tetragonal Ca-Sc-Pt-Al compound CaScPt₂Al (100) (No. 119), 10.4 Å thin film | HSEsol | work function 3.5 eV
tetragonal Co-Pt-Ni compound Co₄Pt₅Ni (110) (No. 123), 7.5 Å thin film | AM05 | work function 5.0 eV
monoclinic La-Ni-Cu compound La₃Ni₇Cu₂ (100) (No. 12), 8.2 Å thin film | r2SCAN+rVV10 | work function 3.5 eV
orthorhombic scandium copper boride ScCuB (100) (No. 63), 6.8 Å thin film | GAM | work function 3.8 eV
tetragonal Fe-Rh-Ga compound FeRh₅Ga₄ (101) (No. 123), 11.7 Å thin film | r²SCAN | work function 4.1 eV
RhAg8 (I4/mmm), (110) surface, 12.0 Å film | HSE12s | work function 4.1 eV
tetragonal Fe-Pt-Zn compound FePt₅Zn₄ (110) (No. 123), 7.9 Å thin film | PBEsol | work function 4.9 eV
hexagonal tungsten cobalt germanide WCoGe (101̄0) (No. 189), 5.2 Å thin film | PBEsol | work function 4.5 eV
monoclinic iron chromium selenide FeCr₂Se₄ (110) (No. 12), 13.6 Å thin film | r²SCAN | work function 5.0 eV
cubic ordered CoGa₀.₅Al₀.₅ (110) (No. 225), 10.0 Å thin film | r²SCAN (remark: doubtful: the cells may be in different spin or electronic states, so their differences needn't come from the stated change) | work function 4.9 eV
tetragonal Y-Sc-Zn compound Y₂ScZn (110) (No. 99), 12.1 Å thin film | r2SCAN-L | work function 3.1 eV
orthorhombic Ba-Ca-Sn compound BaCa₂Sn (110) (No. 63), 9.5 Å thin film | r²SCAN | work function 3.2 eV
L10 AuCu (P4/mmm), (101) surface, 19.9 Å film | WC | work function 5.1 eV
tetragonal Ca-Ir-Zn compound CaIr₂Zn₄ (101) (No. 139), 12.3 Å thin film | PBEsol | work function 4.8 eV
tetragonal Ir-Co-Al compound IrCo₄Al₅ (110) (No. 123), 8.1 Å thin film | vdW-DF3-opt1 | work function 5.1 eV
Ni3AgSn3 (Cm), (010) surface, 4.1 Å film | r²SCAN | work function 4.5 eV
AlB2-type ZrB2 (P6/mmm), (10-11) surface, 8.6 Å film | optB88-vdW | work function 4.4 eV [experiment: ZrB2 (P6/mmm): work function = 3.67 eV (extrapolated to 0 K; increases linearly with temperature, thermionic emission)]
rhombohedral GeSi₆C (112̄0) (No. 160), 9.2 Å thin film | BLYP | work function 4.5 eV
cubic Ti-V-Mo compound TiV₂Mo (110) (No. 225), 4.3 Å thin film | HSE06 | work function 4.4 eV
orthorhombic nickel tin antimonide Ni₂SnSb (100) (No. 59), 11.9 Å thin film | HSE06 | work function 4.7 eV
orthorhombic Ca-Ir-In compound CaIrIn₂ (001) (No. 63), 8.0 Å thin film | GAM | work function 3.6 eV
monoclinic La₆PS₅ (010) (No. 12), 18.6 Å thin film | r2SCAN+SOC | work function 2.0 eV
Rb₂HgGeSe₄, (001) film, ca. 14 Å thick, in the ordered crystal's own setting | LDA | work function 5.5 eV
Ag-Cu compound AgCu₃, (110) film, ≈8-Å-thick layer, film plane {100} in the underlying cubic frame, outermost Ag exchanged for Pt | r²SCAN | work function 4.8 eV